[rev-vdW-DF2 with spin-orbit coupling] stack of α-In2Se3-type Ga2Se3 (fourfold side up), α-In2Se3-type Ga2Se3 (fourfold side up) and α-In2Se3-type Ga2Se3 (fourfold side down) (bottom to top) in AcBbA BaCcB CaAbC stacking, stacking listed bottom to top, anions in uppercase (remark: not checked against measurements; rough, as the gap is nearly or fully closed): share of the conduction band minimum on layer 2 from the bottom = 50 %, share of the conduction band minimum on layer 3 from the bottom = 43 %
[HSE06 on r2SCAN+rVV10 geometries] stack of α-In2Se3 (fourfold side down), α-In2Se3 (fourfold side up) and α-In2Se3 (fourfold side down) (bottom to top) in AbBcA CaBbC AbBcA stacking, stacking listed bottom to top, anions in uppercase (remark: not checked against measurements): share of the conduction band minimum on layer 2 from the bottom = 46 %, share of the conduction band minimum on layer 3 from the bottom = 42 %
[rev-vdW-DF2 with spin-orbit coupling] a stack of α-In2Se3-type In2S3 (fourfold side up), α-In2Se3-type In2S3 (fourfold side up) and α-In2Se3-type In2S3 (fourfold side down) (bottom to top) in AcBbA BaCcB CaAbC stacking, sites lettered from the bottom, anions in capitals (remark: not checked against measurements; rough, as the gap is nearly or fully closed): share of the conduction band minimum on layer 2 from the bottom = 5 %, share of the conduction band minimum on layer 3 from the bottom = 5 %
[r2SCAN+rVV10] WSe2/MoSe2/WSe2 van der Waals heterostructure with the bottom-to-top stacking sequence AbA/BcB/CaC, atomic planes listed from the bottom, A/B/C for anions, layers strained to share one in-plane unit cell (remark: not checked against measurements): share of the conduction band minimum on layer 2 from the bottom = 100 %, share of the conduction band minimum on layer 3 from the bottom = 0.00 %